Computed values

LuO4Ta (space group C2/m, no. 12) by r²SCAN+D3(BJ)-ATM → m_e* 1.04 mₑ
AlGaNb2Zr2 (space group Cmcm, no. 63) by r²SCAN → formation energy per atom -0.4 eV atom⁻¹
MgHfAg4 (space group Cmmm), at 1.5 GPa by GGA-PBEsol → lowest ω_opt(Γ) (< 0 if imaginary) 25.95 1/cm
BiInO2 (space group C2/m, no. 12) by MACE-MPA-0 (machine-learned potential) → highest Γ-point phonon frequency of the simulation cell 505.4 1/cm